{"compound": "Y-Zr-Ir-Ga compound Y2ZrIr4Ga3", "space_group": "#115", "method": "r²SCAN", "bare plasma frequency ω_pl [eV]": 3.11, "square root of the mean-square Fermi velocity [×10⁵ m/s]": 4.00, "ρ_0 × λ [×10⁻¹⁶ Ω m²]": 21.0, "min. plasma freq. [eV]": 2.02, "Drude plasma energy (maximum over directions) [eV]": 3.53, "figure of merit ρλ along the optimal transport axis [×10⁻¹⁶ Ω m²]": 16.2}
{"compound": "C17H13ClO2", "space_group": "P21", "method": "r2SCAN+rVV10", "average net Bader charge per C atom [e]": 0.09, "average net Bader charge per H atom [e]": 0.07, "average net Bader charge per O atom [e]": -1.08, "average net Bader charge per Cl atom [e]": -0.27}